## MoO2(CH3C(O)CHC(CH2)O)(acac) adsorbed on Mo(321), acac: acetylacetonate
rev-vdW-DF2 results
nearest-neighbour distance from adsorbate Mo to surface Mo: 2.62 Å
closest C(ads)–Mo(surf) contact: 2.23 Å
closest H(ads)–Mo(surf) contact: 2.06 Å
closest O(ads)–Mo(surf) contact: 1.93 Å
longest C-C bond length in the adsorbate: 1.52 Å
longest Mo-O bond length in the adsorbate: 2.16 Å